Q: What does r²SCAN give for orthorhombic barium orthosilicate (space group Fddd, #70)?
A: The calculated energy band gap is 4.63 eV.

Q: What does LDA give for MgFeNi2C (space group P4/mmm)?
A: The D(E) averaged from about 0.2 eV below to about 0.2 eV above E_F is 0.634 states/eV per atom and the highest spin magnetic moment among all atomic sites is 0.000 Bohr magnetons.

Task: estimate the AM05 result for cubic CuCoZnGa (space group F-43m, #216).
Answer: total magnetic moment per atom 0.05 μ_B/atom

Q: What does r²SCAN give for SrZn2F6 (space group C2/m)?
A: The ε_s is 7.5.